DFT results

Q: What does hybrid DFT (HSE06) give for (C_O + F) near the a-SiO₂/a-InGaZnO₄ interface (model 2) (within non-crystalline InGaZnO₄, 2.0 Å from interface no. 1) (remark: one site in one model; a nearby site is lower; a lower state of another sort isn't counted; includes a wider rearrangement of the stack; not checked against measurements)?
A: The binding energy (positive if bound) relative to a free F atom (charge +2 before and after) is 3.28 eV.

Q: What does DFT (r2SCAN) give for a C dangling bond (backed by three Si) with added F near the interface of SiO2 on the polar faces of 4H-SiC (model 3) (0.9 Å into the 4H-SiC from interface 2, the C face, (000-1), of 4H-SiC against SiO2) (remark: one site in one model; the site was built around H, so may be tight; a lower structure may be missing; not checked against measurements)?
A: The binding energy (positive if bound) relative to a free F atom (charge 0 before and after) is 3.94 eV, the binding energy (positive if bound) relative to a free F atom (Fermi level at the VBM of 4H-SiC) is 3.94 eV and the binding energy (positive if bound) relative to a free F atom (Fermi level at mid-gap of 4H-SiC) is 3.94 eV.

Task: estimate the HISS result for V_O with added F near the a-Al₂O₃/a-InGaZnO₄ interface (within non-crystalline InGaZnO₄, 1.5 Å from interface no. 1) (remark: one site in one model; the carrier is trapped on other atoms nearby; not checked against measurements).
Answer: binding energy (positive if bound) relative to a free F atom (charge +1 before and after) 6.20 eV and binding energy (positive if bound) relative to a free F atom (Fermi level at the CBM of amorphous InGaZnO4) 5.82 eV